r²SCAN gives an In atom (neighbours O at 2.14, 2.16, 2.18, 2.22 and 2.31 Å; nearest metal Ga at 3.11 Å; 2.08 Å from the defect) at an O vacancy (charge +1; the missing O was bonded to 2 In and 1 Zn; nearest metals In at 2.1 Å, In at 2.1 Å, Zn at 2.7 Å, Zn at 3.6 Å and Zn at 3.7 Å) in underdense amorphous InGaZnO4 of density 5.53 g/cm³ (remark: a learned potential made the glass; it may ionize in a larger cell; this form is never the stable one in HSE06) a net s spin on the atom (in its PAW sphere) of 0.051 electrons, a net p spin on the atom (in its PAW sphere) of 0.033 electrons and a net d spin on the atom (in its PAW sphere) of 0.006 electrons.